First-principles data

Formula & Space group & System & Functional & Remark & Result \\
\hline
YRhBi2 & P4/nmm & (100) surface, 6.8 Å film & HSE06 & - & E_vac − E_VBM 4.12 eV \\
LuScHfO5 & Cmc21 & oxygen-site nitrogen (NO) (site 2 of 5), sublattice concentration 1/20 & HSE06 & - & lattice parameter a 3.993 Å; lattice constant b 10.58 Å; c-axis lattice parameter 10.77 Å; mean dopant-site bond length (CN = 4) 2.247 Å; volumetric strain based on volume per atom 0.688 % \\
Al4N2PAs & P3m1 & arsenic-site carbon (CAs), sublattice concentration 1/4 & rev-vdW-DF2 & - & near-Fermi-level density of states (DOS, window half-width ≈ 0.4 eV) 0.097 states/eV per atom \\
Sc6MnBi2 & P-62m & bismuth-site silicon (SiBi), Si doping level: 25% & LDA & - & near-Fermi-level density of states (DOS, window half-width ≈ 0.4 eV) 0.947 states/eV per atom; degree of spin polarisation around EF -2.09 %; net spin magnetization integrated over the cell 0.259 μB; largest on-site spin moment 0.548 μB \\
CaC2-type barium peroxide & - & barium-site hafnium (HfBa), sublattice concentration 1/16 & r2SCAN & doubtful: the cells may differ in a second way, such as a distortion that only some of them made, so their differences needn't come from the stated change & substitutional energy -1.33 eV \\
Hf2AgCu & P4mm & Ni substituting for Ag, 1 in 8 & r2SCAN & - & lattice parameter a 3.334 Å; c-axis lattice parameter 6.408 Å; mean dopant-site bond length (CN = 9) 2.751 Å; volumetric strain based on volume per atom -1.204 % \\
Ni5Ge & Cmme & - & HSE06 & - & magnetic moment per atom 0.49 μ_B/atom \\
Cu2Al3 & P-3m1 & aluminum-site iron (FeAl) (11-fold site), sublattice concentration 1/18 & PBEsol+DMFT & - & largest lasting magnetic moment of any d shell in the paramagnetic regime 1.658 μB; maximum equal-time d-shell moment 2.154 μB \\
FeNi5 & P4/mmm & (110) facet, 6.9 Å thin film & EAM (force field) & - & γ_surf 1.81 J m-2 \\
SrCaHgP2 & Cmc21 & - & sX-LDA & - & computed band-gap energy 0.89 eV \\
cotunnite hafnium dioxide & - & hafnium-site rhenium (ReHf), sublattice concentration 1/8 & r2SCAN & - & substitutional energy 8.33 eV \\
Ni3AgSn3 & Cm & (010) facet, 10.2 Å thin film & PBEsol & - & WF 4.54 eV \\